| Formula | Symmetry | Case | Method | Work function [eV] |
|---|---|---|---|---|
| Sc₄C₂F₃ | - | point defect N_C in a sheet, 1/8 substitution | DFT (LDA) | 4.42 |
| tetragonal NiFe | #141 | (001) surface, 12.4 Å thick layer | DFT-r2SCAN | 4.61 |